Computed values

## gas-phase insertion reaction of SiF2 with SiH(CH3)3 giving CH3SiH(CH3)SiF2CH3
ωB97X-D3(BJ) results
Hirshfeld charge on the less positive Si at the reaction site in the product: 0.26 e
Hirshfeld charge on the more positive Si at the reaction site in the product: 0.41 e

## the gas-phase insertion SiCl(CH3)3 + SiHCl → CH3Si(CH3)2SiHCl2
ωB97X-D3(BJ) results
Hirshfeld charge on the less positive Si at the reaction site in the product: 0.24 e
Hirshfeld charge on the more positive Si at the reaction site in the product: 0.29 e

## gas-phase insertion reaction of SiF2 with SiH2I2 giving SiH2ISiF2I
ωB97X-D3(BJ) results
Hirshfeld charge on the less positive Si at the reaction site in the product: 0.20 e
Hirshfeld charge on the more positive Si at the reaction site in the product: 0.35 e